Task: estimate the DFT-HSE06 result for Sb on Zn's site in wurtzite ZnO (space group P63mc) (charge +2, spin 1/2, about C3v symmetry, nucleus: Zn with 4 O at 1.93 to 2.09 Å, 3.35 Å from the atom with the most spin, mean of 3 alike) (remark: this charge is never the stable one; the isotropic part lacks core polarization).
Answer: isotropic ⁶⁷Zn hyperfine coupling a 0.87 MHz and axial ⁶⁷Zn hyperfine coupling b (A∥ = a + 2b) 0.32 MHz